[LDA] LaRh₄Sn₁₂ in Im3̄: formation energy = -0.4 eV/atom
[r2SCAN] Rb₂CoI₄ in P2₁/m: formation energy = -1.1 eV/atom
[r2SCAN] Cs₂Li₄IrO₆ in P3̄m1: formation energy = -1.5 eV/atom
[r2SCAN] RbScCr₂O₈ in P3̄m1: formation energy = -2.4 eV/atom
[r2SCAN+rVV10] RePN₄ in R3̄m: formation energy = 0.0 eV/atom
[r2SCAN+U] K₂MnPdF₆ in Fm3̄m: formation energy = -2.6 eV/atom
[r2SCAN] LiCaSbO₄ in P2/m: formation energy = -2.3 eV/atom
[HSEsol] Li₂MgGeSe₄ in I4̄2m: formation energy = -1.0 eV/atom
[r2SCAN] CsNaZnO₂ in C2/c: formation energy = -1.5 eV/atom
[r2SCAN] Ba₃La₂Si₃ in P6₃/mcm: formation energy = -0.4 eV/atom
[r2SCANh] Ga3AlO6 in Cm: formation energy = -2.4 eV/atom
[r2SCAN+rVV10] Tl2Hg3S4 in Ibam, no spin: formation energy = -0.3 eV/atom
[r2SCAN] V₅O₄(PO₄)₂ in P1: formation energy = -2.5 eV/atom
[r2SCAN] Li₆Zn₄O₇ in R3: formation energy = -1.8 eV/atom
[r2SCAN] Mn6CoGe6 in P6/mmm: formation energy = 0.0 eV/atom
[HSE06] YO(OH) (yttrium oxyhydroxide) in Pmn2₁: formation energy = -2.7 eV/atom